{"compound": "VWS2Se2", "system": "nanosheet", "method": "PBE", "mean density of states in a window of roughly ±0.2 eV centred on E_F [states/eV per atom]": 0.582}
{"compound": "strontium", "space_group": "P6_3/mmc", "method": "PBEsol", "mean density of states in a window of roughly ±0.2 eV centred on E_F [states/eV per atom]": 1.281, "average electron speed at the Fermi level [10⁵ m/s]": 2.353}
{"compound": "ZrCoN2", "space_group": "R-3m", "method": "PBEsol", "remark": "not the ground state", "mean density of states in a window of roughly ±0.2 eV centred on E_F [states/eV per atom]": 0.638, "average electron speed at the Fermi level [10⁵ m/s]": 2.835, "spin polarization near the Fermi level [%]": 79.58, "maximum atom-resolved spin moment [Bohr magnetons]": 0.786}
{"compound": "WReO6", "space_group": "P4/mmm", "method": "PBEsol", "mean density of states in a window of roughly ±0.2 eV centred on E_F [states/eV per atom]": 0.165}